m-hafnium oxide, (Zr_Hf–Liᵢ) defect complex, in the q = +1 charge state
functional: r2SCAN meta-GGA
remark: such values missed their lab check, which had only other elements
hafnium 4f initial-state core-level shift (CLS) in binding energy with respect to the pristine crystal, for the one atom with the lower value among 2 inequivalent types 2.7 Å from the center of the defect: 0.20 eV
initial-state Hf 4f core-level binding energy shift relative to the pristine crystal for an atom 2.7 Å from the defect center (higher value of 2 inequivalent site types at that distance): 0.26 eV
initial-state Hf 4f BE shift vs. pristine bulk (one atom, 3.0 Å from defect center): 0.19 eV

(101) surface of α-cristobalite SiO₂ with a single-silanol density of 4.9 nm⁻², etch step (*NH)Si(CH3)3 + HF(g) → *NH2 + SiF(CH3)3(g) (HF breaking the last Si-N back bond), computational cell spanning 1.63 nm² in the surface plane
functional: transition-state theory on RPBE//r2SCAN+rVV10
remark: r2SCAN+rVV10 missed its lab check on barriers; a higher saddle may lie on the way; the saddle covers only a later part of the step
log10(r/s⁻¹) for barrier crossing per vacant site from the gas at 1 Torr and 25 °C: -3.8
log10(r/s⁻¹) for barrier crossing per vacant site from the gas at 1 Torr and 250 °C: -1.6
log10(r/s⁻¹) for barrier crossing per vacant site from the gas at 1 Torr and 600 °C: -0.3
log10 of the rate constant in s⁻¹ for reaction from the adsorbed state at 25 °C: 0.9
log10 of the rate constant in s⁻¹ for reaction from the adsorbed state at 250 °C: 5.9
log10 of the rate constant in s⁻¹ for reaction from the adsorbed state at 600 °C: 8.6